DFT results

- Rb<sub>2</sub>GaF<sub>5</sub> (P4/mmm): r2SCAN meta-GGA density 3.721 g/cm³, average nearest-neighbor distance ⟨d<sub>NN</sub>⟩ 2.151 Å, lattice parameter a 6.188 Å, c lattice constant 3.912 Å, average Rb-site bond length (10 nearest neighbors) 2.980 Å
- ErPdSb (F-43m): HSE03 net spin moment 1.0 μB per atom
- Hf<sub>6</sub>ScInN<sub>2</sub> (Amm2): r2SCAN+SOC DOS near E<sub>F</sub> (about ±0.4 eV) 0.568 states/eV per atom
- C54 RuAl<sub>2</sub>, P = 3 GPa: HSE06 hybrid DFT computed lowest direct bandgap 1.786 eV